compound	symmetry	case	method	result
trigonal BaLaAg2Zn2	P-3m1	-	HSE	density of states N(E) averaged over approximately EF ± 0.2 eV 0.567 states/eV per atom; Hill-averaged shear modulus GH 7.43 GPa; isotropic Young's modulus in the Voigt–Reuss–Hill (VRH) scheme 20.90 GPa; C11 53.26 GPa; C12 39.47 GPa; C13 32.35 GPa
tetragonal SrMgAgSn2	I-4m2	+3% strain along the [001] axis, no transverse cell relaxation	HSE03	density of states N(E) averaged over approximately EF ± 0.2 eV 0.211 states/eV per atom; E(ε) − E(0) 6.699 meV/atom; applied uniaxial stress (σ > 0 for tension) 2.579 GPa
orthorhombic InBP2	Pmc21	-	PET-OMAD-S (machine-learned potential)	bulk modulus 100 GPa
cubic GaCu3	Pm-3m	-	PET-OMAD-S (machine-learned potential)	lowest q = 0 optical phonon frequency ν_opt (minus sign if imaginary) 152.7 cm^-1